hybrid DFT (HSE06) gives Cd replacing Ta in ferroelectric LiTaO$_{3}$ (R3c, rhombohedral) (remark: this charge state isn't settled) a distance from the Cd atom to its nearest neighbour, O (charge -3) of 2.15 Å and a displacement of the Cd atom from the lattice site (charge -3) of 0.06 Å.
hybrid DFT (HSE06) gives Cd replacing Al in normal spinel MgAl$_{2}$O$_{4}$ a distance from the Cd atom to its nearest neighbour, O (charge +1) of 2.10 Å, a displacement of the Cd atom from the lattice site (charge +1) of 0.00 Å, a distance from the Cd atom to its nearest neighbour, O (charge 0) of 2.12 Å, a displacement of the Cd atom from the lattice site (charge 0) of 0.00 Å, a distance from the Cd atom to its nearest neighbour, O (charge -1) of 2.19 Å and a displacement of the Cd atom from the lattice site (charge -1) of 0.00 Å.
DD-RSH-CAM predicts that Cd on Hf's site in HfSiO4 (I41/amd) (remark: this charge state isn't settled) has a distance from the Cd atom to its nearest neighbour, O (charge +2) of 2.04 Å, a displacement of the Cd atom from the lattice site (charge +2) of 0.39 Å, a distance from the Cd atom to its nearest neighbour, O (charge 0) of 2.15 Å, a displacement of the Cd atom from the lattice site (charge 0) of 0.24 Å, a distance from the Cd atom to its nearest neighbour, O (charge -1) of 2.20 Å and a displacement of the Cd atom from the lattice site (charge -1) of 0.08 Å.